Relaxed structures from a DFT study of Be on Ga's site next to Hf on Ga's site in Ga2O3 (C2/m)

They can include metastable forms and reference structures, such as a clean host or a free molecule. Learned potentials proposed many of the starting structures, and made any amorphous part.

A periodic cell (BeGa66HfO102), relaxed in r2SCAN:
170
Lattice="-3.3555 -4.5596 -11.2827 -1.3864 -12.1589 5.6413 -10.8701 6.0794 -5.6413" pbc="T T T"
Ga -13.524 1.519 -15.259
O -13.064 -4.558 -13.459
O -13.064 -1.51 -13.483
O -13.066 1.518 -13.487
Ga -10.186 -3.019 -12.939
Ga -10.179 0.043 -12.939
O -9.204 -4.551 -12.641
O -9.199 -1.496 -12.649
Ga -13.429 -6.096 -12.332
Ga -13.426 -3.017 -12.334
Ga -13.426 0.013 -12.329
O -5.386 -4.56 -11.66
O -11.519 -6.086 -11.627
O -11.527 -3.019 -11.627
O -11.522 0.013 -11.638
O -13.56 -7.581 -10.898
O -7.428 -6.088 -10.94
O -13.636 -4.566 -10.894
O -7.432 -3.032 -10.942
O -13.574 -1.523 -10.911
Ga -5.543 -6.081 -10.251
Ga -5.548 -3.041 -10.251
Ga -11.682 -10.655 -10.225
Ga -11.686 -7.652 -10.161
Ga -11.676 -1.46 -10.243
Ga -11.689 1.551 -10.234
Hf -11.693 -4.622 -10.036
O -9.762 -7.594 -9.906
O -3.644 -6.08 -9.908
O -9.668 -4.565 -9.892
O -9.766 -1.53 -9.896
O -9.779 1.521 -9.898
Ga -8.78 -9.127 -9.62
Ga -8.702 -6.119 -9.59
Ga -8.706 -3.009 -9.602
Ga -8.789 0.005 -9.61
O -12.032 -12.167 -9.071
O -12.029 -9.153 -9.05
O -5.913 -7.599 -9.086
O -5.916 -4.559 -9.092
O -5.927 -1.529 -9.076
O -12.027 0.023 -9.07
O -12.035 3.065 -9.089
O -12.03 -2.945 -8.986
O -11.996 -6.188 -8.878
O -8.326 -12.148 -7.846
O -8.343 -9.099 -7.841
O -8.251 -6.083 -7.831
O -8.335 -3.053 -7.821
O -8.319 -0.005 -7.837
Ga -5.452 -10.638 -7.299
Ga -11.542 -9.015 -7.279
Ga -5.475 -7.595 -7.302
Ga -5.469 -4.558 -7.308
Ga -5.422 -1.51 -7.304
Ga -11.564 -0.019 -7.295
Ga -11.564 3.036 -7.32
Be -11.517 -6.118 -7.212
Ga -11.519 -3.099 -7.197
O -10.642 -4.699 -7.087
O -4.46 -12.164 -7.014
O -10.587 -10.589 -7.007
O -4.463 -9.112 -7.013
O -10.623 -7.464 -6.995
O -4.468 -6.079 -7.019
O -4.457 -3.047 -7.022
O -10.568 -1.537 -6.982
O -10.578 1.511 -7.01
O -10.574 4.557 -7.009
Ga -8.67 -13.673 -6.703
Ga -8.682 -10.624 -6.69
Ga -8.735 -7.576 -6.684
Ga -8.737 -4.588 -6.686
Ga -2.543 -3.036 -6.692
Ga -8.659 -1.522 -6.67
Ga -8.667 1.516 -6.677
O -12.824 -6.079 -6.065
O -6.785 -13.678 -6.009
O -6.793 -10.634 -6.002
O -12.906 -9.115 -6.002
O -6.803 -7.598 -5.994
O -6.793 -4.552 -5.994
O -6.771 -1.517 -5.999
O -6.772 1.512 -5.994
O -8.846 -12.156 -5.281
O -8.853 -9.113 -5.279
O -8.835 -6.065 -5.274
O -2.709 -4.56 -5.283
O -8.848 -3.044 -5.282
O -2.692 -1.514 -5.303
O -8.829 0 -5.267
O -8.83 3.036 -5.275
Ga -13.042 -7.569 -4.654
Ga -6.976 -12.161 -4.596
Ga -6.977 -9.1 -4.601
Ga -6.953 -6.071 -4.6
Ga -6.942 -3.047 -4.605
Ga -6.935 -0.002 -4.589
Ga -6.939 3.033 -4.589
O -5.035 -15.204 -4.28
O -5.069 -12.176 -4.28
O -5.068 -9.09 -4.276
O -5.041 -6.072 -4.267
O -11.147 -4.546 -4.268
O -5.03 -3.031 -4.267
O -5.026 -0.002 -4.267
O -11.159 1.517 -4.252
O -11.155 -7.603 -4.237
O -11.161 -1.517 -4.238
Ga -4.056 -13.681 -3.985
Ga -4.148 -10.633 -3.978
Ga -10.172 -9.122 -3.962
Ga -4.052 -7.588 -3.974
Ga -10.175 -6.077 -3.982
Ga -4.047 -4.554 -3.979
Ga -10.16 -3.033 -3.959
Ga -4.02 -1.518 -3.997
Ga -10.164 0.001 -3.962
Ga -10.169 3.04 -3.978
O -7.294 -10.634 -3.435
O -7.315 -7.587 -3.431
O -7.297 -4.552 -3.429
O -7.303 -1.523 -3.434
O -7.297 1.517 -3.428
O -3.591 -13.695 -2.223
O -3.568 -10.618 -2.242
O -9.696 -9.127 -2.192
O -3.584 -7.596 -2.204
O -9.701 -6.079 -2.203
O -3.574 -4.562 -2.207
O -9.693 -3.043 -2.187
O -3.579 -1.519 -2.215
O -3.583 1.522 -2.217
Ga -6.819 -10.648 -1.658
Ga -6.832 -7.598 -1.664
Ga -6.832 -4.558 -1.656
Ga -6.823 -1.522 -1.666
O -5.802 -12.155 -1.39
O -5.837 -9.118 -1.38
O -5.839 -6.078 -1.372
O -11.956 -4.559 -1.371
O -5.835 -3.039 -1.369
Ga -3.834 -12.158 -1.081
Ga -3.926 -9.118 -1.05
Ga -3.917 -3.041 -1.056
Ga -3.922 0 -1.066
Ga -10.051 -7.602 -1.046
Ga -3.927 -6.08 -1.043
Ga -10.046 -4.57 -1.037
O -8.164 -7.604 -0.353
O -2.034 -6.086 -0.352
O -2.027 -3.047 -0.366
O -2.038 -9.113 -0.34
O -8.163 -4.562 -0.34
O -4.076 -10.643 0.331
O -4.092 -7.601 0.359
O -10.216 -6.078 0.365
O -4.089 -4.562 0.358
Ga -2.175 -10.665 0.996
Ga -2.199 -4.563 1.044
Ga -2.207 -7.607 1.062
O -6.413 -9.128 1.372
O -6.416 -6.085 1.373
Ga -5.406 -10.645 1.64
Ga -5.427 -7.605 1.66
O -2.543 -12.155 2.185
O -2.556 -9.137 2.197
O -2.561 -6.079 2.21
Ga -2.076 -12.161 3.957
Ga -2.095 -9.129 3.966
